DFT results

When the gas-phase ion-pair formation e⁻ + MoEtCl4 → MoEtCl3⁺ (rearranged) + Cl⁻ + e⁻ is calculated with ωB97M-V//ωB97X-D3(BJ) (remark: not checked against measurements), the reaction threshold energy from thermochemistry at 0 K is 6.70 eV. We ran B2GP-PLYP-D3(BJ)//ωB97X-D3(BJ) on the gas-phase dissociative electron attachment e⁻ + RuCpMe → RuCp⁻ + CH3 (remark: not checked against measurements; a ground state's spin is unsure) and found that its reaction threshold energy from thermochemistry at 0 K is 2.57 eV. When the gas-phase ion-pair formation e⁻ + PH2(NEt2) → PH(NEt2)⁺ + H⁻ + e⁻ is calculated with r2SCAN-D4//ωB97X-D3(BJ) (remark: not checked against measurements), the reaction threshold energy from thermochemistry at 0 K is 8.85 eV. We ran r2SCAN-D4//ωB97X-D3(BJ) on dissociative ionization of gaseous RuF(CO)3 into Ru(CO)3 + F⁺ + 2 e⁻ by electron impact (remark: not checked against measurements) and found that its reaction threshold energy from thermochemistry at 0 K is 21.78 eV. We ran r2SCAN-D4//ωB97X-D3(BJ) on the gas-phase dissociative electron attachment e⁻ + VO(OMe)2 → V(OMe)2 + O⁻ (remark: not checked against measurements) and found that its reaction threshold energy from thermochemistry at 0 K is 4.93 eV. When the gas-phase dissociative ionization e⁻ + CHF=CH → CHF + CH⁺ + 2 e⁻ (parent molecule: 2-fluorovinyl radical) is calculated with CCSD(T)//ωB97X-D3(BJ) (remark: not checked against measurements), the reaction threshold energy from thermochemistry at 0 K is 16.86 eV. We ran ωB97M-V//ωB97X-D3(BJ) on the gas-phase dissociative ionization e⁻ + HfCl3(OtBu) → HfCl2(OtBu) + Cl⁺ + 2 e⁻ (remark: not checked against measurements) and found that its reaction threshold energy from thermochemistry at 0 K is 18.31 eV. When the gas-phase dissociative electron attachment e⁻ + GeH(NMe2) → Ge(NMe2)⁻ + H is calculated with B2GP-PLYP-D3(BJ)//ωB97X-D3(BJ) (remark: not checked against measurements; a ground state's spin is unsure), the reaction threshold energy from thermochemistry at 0 K is 2.62 eV. We ran PBE0-D3(BJ)//ωB97X-D3(BJ) on the gas-phase dissociative ionization e⁻ + TeO(OH)2 → TeO(OH) + OH⁺ + 2 e⁻ (remark: not checked against measurements) and found that its reaction threshold energy from thermochemistry at 0 K is 16.01 eV. When the gas-phase ion-pair formation e⁻ + ReMe4 → ReMe3⁺ + CH3⁻ + e⁻ is calculated with ωB97M-V//ωB97X-D3(BJ) (remark: not checked against measurements), the reaction threshold energy from thermochemistry at 0 K is 9.20 eV. When the gas-phase ion-pair formation e⁻ + NbO(OMe) → Nb(OMe)⁺ + O⁻ + e⁻ is calculated with CCSD(T)//ωB97X-D3(BJ) (remark: not checked against measurements; some of this molecule's thresholds have a large triples correction), the reaction threshold energy from thermochemistry at 0 K is 12.30 eV. We ran r2SCAN-D4//ωB97X-D3(BJ) on the gas-phase dissociative electron attachment e⁻ + Nb(NtBu)(NEt2) → Nb(NEt2)⁻ + NtBu (remark: not checked against measurements; a ground state's spin is unsure) and found that its reaction threshold energy from thermochemistry at 0 K is 4.61 eV.